DFT results

In experiments on TlCl3 (CrCl3 type), the formation enthalpy is -315 kJ/mol. According to r2SCAN, thallium(III) chloride (#43) has a formation energy of -0.8 eV per atom.
At the r2SCAN level, Cr2B (Fddd) shows a formation energy of -0.2 eV per atom.
At the r2SCAN+rVV10 level, CdNa2GeSe4 (#82) shows a formation energy of -0.8 eV per atom.
At the r2SCAN level, Co3LiN (#221) shows a formation energy of 0.0 eV per atom.
At the r2SCAN level, CuFe13Pr6 (#140) shows a formation energy of 0.0 eV per atom.
At the r2SCAN level, CdMg3Sm2 (#164) shows a formation energy of -0.2 eV per atom.
At the PBE level, Ni2Ta2BP (#26) shows a formation energy of -0.7 eV per atom.
According to PBE, PbNiZr half-Heusler has a formation energy of -0.4 eV per atom.
According to r2SCAN+rVV10, MoI2Cl (#63) has a formation energy of -0.7 eV per atom.
According to r2SCAN+rVV10, AuCuLa2Se4 (#18) has a formation energy of -1.5 eV per atom.
At the r2SCAN level, BaK2Po2 (#12) shows a formation energy of -1.4 eV per atom.
According to r2SCAN+rVV10, Bi2CdCs4 (#166) has a formation energy of -0.5 eV per atom.
As measured, VO2 (P21/c) has a formation enthalpy of -172 kcal/mol (298 K). According to PBE+U, vanadium dioxide (#29) has a formation energy of -2.4 eV per atom.
According to r2SCAN, GaZnIr3Cr (#129) has a formation energy of -0.3 eV per atom.
According to r2SCAN, Os2ScSi2 (#57) has a formation energy of -0.7 eV per atom.
According to r2SCAN+U, Mn2NiF6 (#146) has a formation energy of -2.7 eV per atom.
According to r2SCAN+U, Ag3Fe2O5 (P-1) has a formation energy of -1.0 eV per atom.
According to r2SCAN, Sr2OsO5 (C2/c) has a formation energy of -2.2 eV per atom.
According to PBE, vanadium(II) fluoride (#205) has a formation energy of -2.4 eV per atom.
At the r2SCAN level, KRbC2 (#62) shows a formation energy of 0.2 eV per atom.
According to r2SCAN, Zn3NiS4 (Pm-3m) has a formation energy of -0.6 eV per atom.
At the r2SCAN level, Zn2RaLi2O4 (#12) shows a formation energy of -2.0 eV per atom.
According to r2SCAN, AlAuZr (#216) has a formation energy of -0.7 eV per atom.
At the PBE level, ErPdGe (P-62m) shows a formation energy of -0.9 eV per atom.